crystal & system & functional & shortest adsorbate–surface Se–Cu distance [Å] \\
\hline
H$_2$Se on unpassivated, bare Cu(111) & 1.14 intact molecules per nm² & rev-vdW-DF2 & 2.53 \\